| Crystal | Symmetry | System | Theory | Remark | Formation energy E$_f$ [eV] |
|---|---|---|---|---|---|
| RhPd$_2$Cu$_5$ | I4/mmm | neutral Rh antisite on the Pd site, vs. pure elements, 32 atoms/cell | r2SCAN meta-GGA | - | 0.59 |
| Sc$_2$RhIn$_8$ | P4/mmm | neutral In self-interstitial, vs. pure elements, 33 atoms/cell | DFT (PBEsol) | - | 1.98 |
| Ru$_2$Cu$_7$Al$_3$ | P3m1 | neutral vacancy on the Cu sublattice (next to 4 Al, 7 Cu and 3 Ru), vs. pure elements, 36 atoms/cell | DFT (PBEsol) | - | 0.43 |
| SnPtS$_4$ | P$\bar{3}$m1 | neutral H at an interstitial site, vs. pure elements, 36 atoms/cell | DFT-LDA | doubtful: it includes the strain energy of another functional's geometry | 0.42 |
| Zr$_4$Co$_7$Ge$_3$Si$_3$ | R3m | neutral vacancy on the Co sublattice (12-fold site), vs. pure elements, 34 atoms/cell | r2SCAN meta-GGA | - | 1.79 |
| Zr3PdCu2Al3 | P31m | neutral Zr-on-Al antisite, 27-atom cell, from the pure elements | HSE06 hybrid DFT | doubtful: it includes the strain energy of another functional's geometry | 2.32 |
| USiS | P4/nmm | neutral Si vacancy, 24-atom cell, from the pure elements | PBEsol+D4 | doubtful: it includes the strain energy of another functional's geometry | 2.53 |
| Mo$_6$IrPt | Pm$\bar{3}$ | neutral Ir antisite on the Pt site, vs. pure elements, 32 atoms/cell | PET-OMat-S (machine-learned potential) | - | 0.03 |
| Ca$_2$PbI$_6$ | P$\bar{3}$1m | neutral Pb antisite on the Ca site, vs. pure elements, 27 atoms/cell | MACE-MPA-0+D3(BJ) (machine-learned potential) | - | 3.09 |
| Y$_2$Sc$_2$GaN$_5$ | R$\bar{3}$m | neutral vacancy on the Y sublattice, vs. pure elements, 30 atoms/cell | DFT-LDA | doubtful: it includes the strain energy of another functional's geometry | 9.18 |
| Hf2Nb2CN2 | Imm2 | neutral Nb vacancy (5-fold site), 35-atom cell, from the pure elements | BEEF-vdW | doubtful: it includes the strain energy of another functional's geometry | 3.55 |
| TiCoSi | P4/nmm | neutral vacancy on the Ti sublattice, vs. pure elements, 24 atoms/cell | DFT-LDA | doubtful: it includes the strain energy of another functional's geometry | 3.96 |
| Sc$_2$GeSe$_4$ | R3m | neutral vacancy on the Se sublattice (site 4 of 4), vs. pure elements, 28 atoms/cell | SevenNet-l3i5 (machine-learned potential) | doubtful: it includes the strain energy of another functional's geometry | 3.05 |
| WIrRh$_2$ | Amm2 | neutral Ir antisite on the W site (site 2 of 2), vs. pure elements, 32 atoms/cell | vdW-DF-C09 | doubtful: it includes the strain energy of another functional's geometry | 1.64 |
| Rh7Co | Fm-3m | neutral Co vacancy, 32-atom cell, Rh-rich | DFT (PBEsol) | not the ground state | 1.88 |
| LiNbO3-type LiReO$_3$ | - | neutral vacancy on the Re sublattice, vs. pure elements, 40 atoms/cell | DFT (PBEsol) | - | 0.84 |
| Ba$_2$ZnN$_2$ | I4/mmm | neutral Ba self-interstitial, vs. pure elements, 25 atoms/cell | DFT-LDA | doubtful: it includes the strain energy of another functional's geometry | 1.53 |
| IrSn$_4$ | C2/m | neutral vacancy on the Ir sublattice, iridium-rich, 30 atoms/cell | r²SCAN+SOC | doubtful: it includes the strain energy of another functional's geometry | 1.86 |
| Mg2CdSn3O6 | Cm | neutral Cd vacancy, 48-atom cell, from the pure elements | SevenNet-0+D3(BJ) (machine-learned potential) | - | 2.09 |
| Zr$_4$InN$_3$ | P6$_3$/mmc | neutral vacancy on the Zr sublattice (3-fold site), vs. pure elements, 48 atoms/cell | HSE06 hybrid DFT | doubtful: it includes the strain energy of another functional's geometry | 3.32 |
| ordered Ga$_{0.875}$Al$_{0.125}$P$_{0.5}$As$_{0.5}$ | R3m | neutral vacancy on the As sublattice (site 1 of 4), vs. pure elements, 48 atoms/cell | HSE06 hybrid DFT | doubtful: it includes the strain energy of another functional's geometry | 3.75 |
| ordered Cd$_{0.75}$Zn$_{0.25}$Te | Pmc2$_1$ | neutral vacancy on the Te sublattice (site 4 of 4), vs. pure elements, 32 atoms/cell | HSE06 hybrid DFT | doubtful: it includes the strain energy of another functional's geometry | 3.04 |
| ordered NbAs$_{0.25}$P$_{0.75}$ | Pc | neutral vacancy on the As sublattice, vs. pure elements, 32 atoms/cell | optPBE-vdW | doubtful: it includes the strain energy of another functional's geometry | 3.35 |
| Au$_6$Ag$_5$Cu | Immm | neutral Cu antisite on the Ag site (site 1 of 3), vs. pure elements, 36 atoms/cell | MACE-MPA-0 (machine-learned potential) | - | 0.22 |
| InAuNiSn | P3m1 | neutral vacancy on the Sn sublattice (site 2 of 3), vs. pure elements, 36 atoms/cell | MACE-MPA-0 (machine-learned potential) | - | 1.80 |
| Y$_4$SiSeS$_2$ | P2/m | neutral vacancy on the S sublattice (site 2 of 2), vs. pure elements, 32 atoms/cell | DFT (PBEsol) | - | 4.36 |
| Zr$_2$Ti$_4$MoN$_7$ | P$\bar{1}$ | neutral vacancy on the Ti sublattice (site 2 of 2), vs. pure elements, 42 atoms/cell | PET-MAD-S 1.6 (machine-learned potential) | - | 2.20 |
| Ti$_3$Fe$_2$Al | P4/mmm | neutral Ti antisite on the Al site, vs. pure elements, 24 atoms/cell | r2SCAN meta-GGA | doubtful: the cells may be in different spin or electronic states, so their differences needn't come from the stated change | 0.41 |
| YMnVSi$_2$ | I$\bar{4}$m2 | neutral Si antisite on the Mn site, vs. pure elements, 25 atoms/cell | SevenNet-0 (machine-learned potential) | - | 0.36 |
| Cd$_5$ZnSe$_4$Te$_2$ | Cm | neutral vacancy on the Te sublattice (next to 2 Cd and 2 Zn), vs. pure elements, 36 atoms/cell | DFT-LDA | doubtful: it includes the strain energy of another functional's geometry | 3.04 |
| ScHf$_5$N$_5$ | P$\bar{1}$ | neutral N self-interstitial, vs. pure elements, 33 atoms/cell | optB88-vdW | doubtful: it includes the strain energy of another functional's geometry | -4.20 |
| infinite-layer barium cuprate | - | neutral vacancy on the Ba sublattice, vs. pure elements, 32 atoms/cell | r²SCAN+D4 | - | 8.01 |